DFT results

Q: What does PBEsol give for Sn3Sb2Se6 (#162)?
A: The energy of formation is -0.3 eV per atom.

Q: What does PBEsol+D3(BJ) give for K2SBrCl5 (#107)?
A: The hole mass (harmonic mean over directions) is 1.400 m_e and the energy of mixing from K2SCl6 and K2SBr6 in the Fm-3m structure is 4.918 meV/atom.

Q: What does HISS give for a (11-20)-oriented surface of Mo3Ru2Ni (#187) (6.8 Å film)?
A: The density of states within about 0.2 eV of the Fermi level is 0.525 states/eV per atom.

Task: estimate the HSE06 result for the (11-20) surface of Ga4BAs3Sb2 (R3m) (6.0 Å film).
Answer: electron affinity 4.7 eV

Task: estimate the HSEsol result for a (1 1 0)-oriented surface of Co2Ni3 (#139) (6.9 Å film) (remark: doubtful: the run may have ended in a false, metastable or unconverged electronic or spin state).
Answer: work function 4.4 eV

Task: estimate the HISS result for Pt2Pd5Al (#55).
Answer: density of states within about 0.4 eV of the Fermi level 0.624 states/eV per atom

Q: What does HSE12s give for a (1 0 1)-oriented surface of Ta5Ga3 (#140) (11.3 Å film)?
A: The computed band gap is 0.0 eV.

Task: estimate the HSE06 result for a Ga-for-Al substitution (9-fold site) in PdAl3 (#62) (1 in 24).
Answer: density of states within about 0.4 eV of the Fermi level 0.222 states/eV per atom

Task: estimate the PBEsol result for YZnAl (#189).
Answer: energy of formation -0.5 eV per atom

Q: What does PBEsol give for a (0 1 0)-oriented surface of scandium sesquitelluride (#71) (14.4 Å film)?
A: The surface energy is 0.4 J/m².

Q: What does HSE06+D3(BJ) give for TiSnS2Se2 (#164)?
A: The computed widest gap near the Fermi level is 0.552 eV and the computed gap between filled and empty levels is 0.552 eV.

Q: What does vdW-DF2 give for Zn substituting for Bi (site 2 of 2) in GeBi4Se7 (P-3m1) (1 in 12)?
A: The computed widest gap near the Fermi level is 0.584 eV and the computed gap between filled and empty levels is 0.000 eV.

Q: What does vdW-DF3-opt2 give for a neutral Te vacancy in a sheet of Ga2TeSe (32-atom cell)?
A: The ionization potential is 5.4 eV.

Task: estimate the LDA result for a (1 0 1)-oriented surface of U2N2Te (#139) (7.3 Å film).
Answer: density of states within about 0.2 eV of the Fermi level 2.074 states/eV per atom, spin polarisation near the Fermi level 96.68 % and largest spin moment on one atom 1.517 μB

Q: What does TM give for a (1 1 0)-oriented surface of CuAuSn (#216) (4.3 Å film)?
A: The work function is 4.3 eV.

Task: estimate the r²SCAN result for a neutral O vacancy (next to 1 Bi, 1 Ir and 1 Sc) in Sc2IrBiO8 (#65) (24-atom cell) (remark: not the ground state).
Answer: largest spin moment on one atom 0.948 μB

Task: estimate the r²SCAN result for a Pb-for-Na substitution (4-fold site) in Na2Ga2O2SSe (#6) (1 in 8) (remark: doubtful: differences from other cells or methods may come from unequal k-meshes, smearings or other settings).
Answer: largest spin moment on one atom 0.274 μB

Task: estimate the HISS result for the (110) surface of IrNi3 (P4/mmm) (5.5 Å film) (remark: doubtful: the cells may be in different spin or electronic states, so their differences needn't come from the stated change).
Answer: work function 4.6 eV

Task: estimate the HSE06 result for Ag2CdSnTe3Se (Cm).
Answer: mean distance from Te to its 4 nearest neighbours 2.804 Å

Q: What does PET-OMat-S (machine-learned potential) give for a (0 1 0)-oriented surface of TiTaW2 (#44) (6.8 Å film)?
A: The surface energy is 2.5 J/m².

Task: estimate the r²SCAN result for a Ta-for-Sn substitution in manganese distannide (#140) (1 in 16).
Answer: density of states within about 0.4 eV of the Fermi level 0.585 states/eV per atom, spin polarisation near the Fermi level -27.17 %, net spin moment of the cell 25.83 μB and largest spin moment on one atom 3.752 μB

Task: estimate the PBEsol result for the (111) surface of Ti3Te (Pm-3m) (7.1 Å film).
Answer: work function 3.9 eV

Task: estimate the PBEsol result for a (1 0 0)-oriented surface of AgCu2Al4 (#107) (5.5 Å film) (remark: doubtful: the cells may differ in a second way, such as a distortion that only some of them made, so their differences needn't come from the stated change).
Answer: surface energy 1.3 J/m²

Task: estimate the HSE06 result for InGa3As2Sb2 (#115).
Answer: computed band gap 0.5 eV